Si monovacancy near the interface between Si₂N₂O and Si(001), 2.3 Å into the Si from interface 1, at a site bonded to 4 Si
functional: HSE06 hybrid DFT
remark: one site in one model; one charge is only metastable; a nearby site is lower; a lower state of another sort isn't counted; not converged with the cell's size; this method missed its lab check; includes rebonding
vertical transition level relative to the Si valence band maximum, q = -2 → -1: 0.84 eV
relaxation energy after the vertical transition from charge -2 to -1: 0.34 eV
mass-weighted atomic displacement on charge capture or emission, ΔQ (-1/-2): 5.2 amu^½ Å

near-interface V_Si in the ZrO₂/SiO₂/Si(001) gate stack, 7.2 Å into the Si from interface 1, the upper (001) face of Si against SiO2, at a site bonded to 4 Si
functional: HSE06 hybrid DFT
remark: one site in one model; the defect moves or rebonds away from this site; not converged with the cell's size; this method missed its lab check; includes rebonding
vertical transition level relative to the Si valence band maximum, q = -2 → -1: 0.67 eV
relaxation energy after the vertical transition from charge -2 to -1: 0.27 eV
mass-weighted atomic displacement on charge capture or emission, ΔQ (-1/-2): 3.9 amu^½ Å

interstitial H in the Al₂O₃/Si(001) interface region, 3.7 Å into the Si from interface 1, the upper (001) face of Si against Al2O3, bonded to 2 Si at charge +1, bonded to 1 Si at charge -1
functional: HSE06 hybrid DFT
remark: one site in one model; its depth differs with its charge; this method missed its lab check; includes rebonding
vertical transition level relative to the Si valence band maximum, q = 0 → +1: 0.54 eV
relaxation energy after the vertical transition from charge 0 to +1: 0.21 eV
mass-weighted atomic displacement on charge capture or emission, ΔQ (+1/0): 6.0 amu^½ Å

Si monovacancy near the interface between Si₄O₅N₂ and Si(001), 5.1 Å into the Si from interface 1, at a site bonded to 4 Si
functional: HSE06 hybrid DFT
remark: one site in one model; one charge is only metastable; a nearby site is lower; a lower state of another sort isn't counted; this method missed its lab check
vertical transition level relative to the Si valence band maximum, q = 0 → -1: 1.39 eV
relaxation energy after the vertical transition from charge 0 to -1: 0.24 eV
vertical transition level relative to the Si valence band maximum, q = -1 → 0: 0.87 eV
relaxation energy after the vertical transition from charge -1 to 0: 0.28 eV
mass-weighted atomic displacement on charge capture or emission, ΔQ (0/-1): 3.1 amu^½ Å